Q: What does SevenNet-0 (machine-learned potential) give for Zn4SSeTe2 (Cm)?
A: The min. optical phonon freq. at Γ (imag. as negative) is 39.99 cm^-1.

Task: estimate the DFT-PBEsol result for orthorhombic TiPd martensite.
Answer: min. optical phonon freq. at Γ (imag. as negative) 78.42 cm^-1

Task: estimate the PET-MAD-S 1.6 (machine-learned potential) result for ordered PbSe$_{0.5}$S$_{0.25}$Te$_{0.25}$ (Cm, No. 8) (under uniaxial strain of +2% in the [001] direction, other dimensions fixed).
Answer: min. optical phonon freq. at Γ (imag. as negative) 21.82 cm^-1

Q: What does DFT (r2SCAN) give for TaSi (Cmcm, No. 63)?
A: The min. optical phonon freq. at Γ (imag. as negative) is 141.8 cm^-1.

Task: estimate the r2SCAN+D3(BJ) result for Hf$_3$Te$_2$ (I4/mmm, No. 139) (uniaxial strain ∥ [100]: +4.5%).
Answer: min. optical phonon freq. at Γ (imag. as negative) 57.52 cm^-1

Task: estimate the r2SCAN+D3(BJ) result for RaGa$_2$Br$_6$ (R3, No. 146).
Answer: min. optical phonon freq. at Γ (imag. as negative) 23.11 cm^-1

Task: estimate the DFT-PBEsol result for V$_2$AuCu (P4/mmm, No. 123).
Answer: min. optical phonon freq. at Γ (imag. as negative) 100.8 cm^-1, 300 K lattice-scattering resistivity in the basal plane 18.45 micro-ohm cm, c-axis resistivity due to electron-phonon scattering at room temperature 32.26 micro-ohm cm, electron-phonon coupling parameter 0.451 and electron MFP at room temperature 4.018 nm

Task: estimate the SevenNet-0 (machine-learned potential) result for VB2 (R-3m).
Answer: min. optical phonon freq. at Γ (imag. as negative) 176.1 cm^-1